At the DD-PBE0 on HSE06 geometries level, F on O's site next to N on O's site in HfO2 (space group Pca21) (charge -1, spin 1/2, on the O site with 3 Hf at a mean 2.10 Å and the O site with 4 Hf at a mean 2.18 Å, about C1 symmetry, nucleus: Hf with 7 O at 2.04 to 2.24 Å, 3.37 Å from the atom with the most spin) (remark: hardly checked against measurements for such a metal; this charge is never the stable one; the electron may be partly the host's own; the orbital term is left out, and may be large; the isotropic part lacks core polarization) shows an isotropic component of the ¹⁷⁷Hf hyperfine tensor of 32.9 MHz and a ¹⁷⁷Hf dipolar HFC A_dip (A∥ = A_iso + 2A_dip) of -0.96 MHz.